Simulation summary

When CdTi₂C MAX phase (r²SCAN geometry) is calculated with HSE06 + Boltzmann transport with a constant relaxation time (remark: the same calculation in r2SCAN missed its lab check on Hall coefficients for a constant mean free path; a component's sign depends on the scattering that is assumed; so anisotropic that a polycrystal's value can lie far from the mean), the normal Hall coefficient at 295 K (low field along a, negative for n-type conduction) is 7.07 ×10⁻¹⁰ m³/C, the low-field ordinary Hall coeff. (295 K, B ∥ c, n-type negative) is -0.362 ×10⁻¹⁰ m³/C and the ordinary R_H at 295 K (low-field limit, directional average, negative if electron-like) is 4.59 ×10⁻¹⁰ m³/C.
We ran r²SCAN + Boltzmann transport with a constant mean free path on YIrSi₃ (yttrium iridium silicide) in #107 (r²SCAN geometry) (remark: this method missed its lab check; the bands' parts of the mean Hall coefficient nearly cancel, so unequal scattering could change even its sign) and found that its normal Hall coefficient at 295 K (low field along a, negative for n-type conduction) is 0.877 ×10⁻¹⁰ m³/C, its low-field ordinary Hall coeff. (295 K, B ∥ c, n-type negative) is 1.84 ×10⁻¹⁰ m³/C and its ordinary R_H at 295 K (low-field limit, directional average, negative if electron-like) is 1.20 ×10⁻¹⁰ m³/C.
When CaRhIn4 in Pmma (r2SCAN structure, axes b < c < a) is calculated with r²SCAN + Boltzmann transport with a constant relaxation time (remark: this method missed its lab check on Hall coefficients for a constant mean free path), the normal Hall coefficient at 295 K (low field along a, negative for n-type conduction) is 7.92 ×10⁻¹⁰ m³/C, the low-field ordinary Hall constant at 295 K for a field applied along the b direction (positive if hole-like) is 11.2 ×10⁻¹⁰ m³/C, the low-field ordinary Hall coeff. (295 K, B ∥ c, n-type negative) is 7.35 ×10⁻¹⁰ m³/C and the ordinary R_H at 295 K (low-field limit, directional average, negative if electron-like) is 8.81 ×10⁻¹⁰ m³/C.
We ran HSE06 + Boltzmann transport with a constant mean free path on CaBe2Ge2-type Pt₂SrAs₂ (r²SCAN geometry) (remark: the same calculation in r2SCAN missed its lab check; so anisotropic that a polycrystal's value can lie far from the mean) and found that its normal Hall coefficient at 295 K (low field along a, negative for n-type conduction) is 3.93 ×10⁻¹⁰ m³/C, its low-field ordinary Hall coeff. (295 K, B ∥ c, n-type negative) is -1.64 ×10⁻¹⁰ m³/C and its ordinary R_H at 295 K (low-field limit, directional average, negative if electron-like) is 2.08 ×10⁻¹⁰ m³/C.